Calculated properties

Within PBEsol, the (10-11) surface plane of AgPt (#166) (9.6-Å-thick slab) is found to have a γ_surf of 1.5 J/m².

The (001) surface of Sn3GeO8 (Immm) (10.0 Å film) was studied in r²SCAN, where its γ_surf equals 1.3 J/m².

The (110) surface of AuInSb (F-43m) (9.4 Å film) was studied in r²SCAN, where its γ_surf equals 0.4 J/m².

The (100) surface of Sc2Cu2Zn3 (C2/m) (4.2 Å film) was studied in vdW-DF3-opt1 (remark: doubtful: it includes the strain energy of another functional's geometry), where its γ_surf equals 1.5 J/m².

The (001) surface plane of CaIn2Ni (#63) (7.5-Å-thick slab) was studied in r²SCAN, where its γ_surf equals 1.1 J/m².

Within r²SCAN, the (11-20) surface of HgGaSbTe (R3m) (4.4 Å film) is found to have a γ_surf of 0.2 J/m².

Within PET-OMAD-S (machine-learned potential), the (100) surface plane of Hf5In2Nb (#139) (4.3-Å-thick slab) is found to have a γ_surf of 1.4 J/m².

The (110) surface plane of Bi2Pd (#225) (14.3-Å-thick slab) was studied in r²SCAN, where its γ_surf equals 0.6 J/m².

The (010) surface plane of BaCuSbSe3 (#11) (8.2-Å-thick slab) was studied in HSE06, where its γ_surf equals 0.3 J/m².

The (100) surface plane of Ga2Ni5Pt2 (#12) (10.5-Å-thick slab) was studied in HSE12s (remark: doubtful: it includes the strain energy of another functional's geometry), where its γ_surf equals 2.0 J/m².

The (100) surface of Ti2C (Pnma) (19.8 Å film) was studied in r2SCAN+D3(BJ)-ATM, where its γ_surf equals 3.1 J/m².

Within r2SCAN+SOC, the (101) surface plane of GaGeNb4 (#124) (10.0-Å-thick slab) (remark: doubtful: it includes the strain energy of another functional's geometry) is found to have a γ_surf of 2.2 J/m².

The (110) surface plane of CuMg3Sc4 (#123) (11.5-Å-thick slab) was studied in r²SCAN, where its γ_surf equals 1.2 J/m².

Within MACE-MPA-0 (machine-learned potential), the (110) surface of Mg2TaPt3 (P4/mmm) (8.1 Å film) is found to have a γ_surf of 1.6 J/m².

The (001) surface plane of CaGeMg (#62) (4.1-Å-thick slab) was studied in r²SCAN, where its γ_surf equals 0.8 J/m².

The (11-20) surface plane of CaLa2P (#166) (6.0-Å-thick slab) was studied in r2SCAN+SOC, where its γ_surf equals 0.8 J/m².

Within vdW-DF-C09, the (0001) surface plane of Ca2IrZn6 (#164) (17.9-Å-thick slab) (remark: doubtful: it includes the strain energy of another functional's geometry) is found to have a γ_surf of 1.4 J/m².

Within HSEsol, the (110) surface of Ti3AlO (Cmcm) (11.6 Å film) (remark: doubtful: it includes the strain energy of another functional's geometry) is found to have a γ_surf of 2.4 J/m².

Within r2SCAN+D3(BJ)-ATM, the (11-20) surface plane of delafossite CuO2Sc (#166) (6.4-Å-thick slab) is found to have a γ_surf of 1.3 J/m².

The (101) surface plane of TaTi (#123) (10.3-Å-thick slab) was studied in PBEsol, where its γ_surf equals 2.6 J/m².

The (010) surface plane of NbPdSi (#62) (7.5-Å-thick slab) was studied in PBEsol, where its γ_surf equals 2.6 J/m².

The (110) surface plane of AsIn2P (#123) (8.3-Å-thick slab) was studied in r²SCAN, where its γ_surf equals 0.5 J/m².

Within OFR2, the (010) surface plane of CaSr5Zn6 (#65) (8.0-Å-thick slab) (remark: doubtful: it includes the strain energy of another functional's geometry) is found to have a γ_surf of 0.6 J/m².

The (110) surface plane of radium telluride (#225) (12.6-Å-thick slab) was studied in HSE06, where its γ_surf equals 0.5 J/m².

Within PBEsol, the (010) surface plane of Mo2TaW (#44) (6.7-Å-thick slab) is found to have a γ_surf of 3.3 J/m².

Within LDA, the (110) surface plane of Ni2RhSc3 (#123) (4.4-Å-thick slab) (remark: doubtful: it includes the strain energy of another functional's geometry) is found to have a γ_surf of 1.7 J/m².

Within HSE03, the (100) surface plane of CaPt3Si (#107) (6.0-Å-thick slab) is found to have a γ_surf of 1.4 J/m².

The (110) surface plane of IrV3 (#225) (8.4-Å-thick slab) was studied in PBEsol, where its γ_surf equals 3.0 J/m².

Within HISS, the (100) surface plane of AlMg2NaS4 (#121) (9.0-Å-thick slab) (remark: doubtful: it includes the strain energy of another functional's geometry) is found to have a γ_surf of 0.8 J/m².

Within PBEsol, the (110) surface plane of Au2SnSr3 (#123) (5.4-Å-thick slab) is found to have a γ_surf of 0.6 J/m².

Within r²SCAN, the (001) surface plane of Cu4P2Y (#136) (7.5-Å-thick slab) is found to have a γ_surf of 1.3 J/m².

Within vdW-DF3-opt1, the (100) surface of Ta4Mo3 (C2/m) (5.1 Å film) (remark: doubtful: it includes the strain energy of another functional's geometry) is found to have a γ_surf of 3.2 J/m².